First-principles data

* gaseous WFCl2⁻, quintet, anion of: dichlorofluorotungsten: r2SCAN-D4//ωB97X-D3(BJ) (remark: a ground state's spin is unsure) electronic energy of the triplet state with respect to the quintet state 0.20 eV
* gaseous RuMeF2⁺, quintet, cation of: difluoro(methyl)ruthenium: PBE0-D3(BJ)//ωB97X-D3(BJ) (remark: a ground state's spin is unsure) electronic energy of the triplet state with respect to the quintet state 0.22 eV
* gaseous FeCp(CO)⁺, quintet, cation of: carbonyl(cyclopentadienyl)iron: PBE0-D3(BJ)//ωB97X-D3(BJ) (remark: a ground state's spin is unsure) electronic energy of the triplet state with respect to the quintet state 0.27 eV
* gaseous CoF2(NH2), name: amidodifluorocobalt: ωB97M-V//ωB97X-D3(BJ) electronic energy of the triplet state with respect to the quintet state 0.36 eV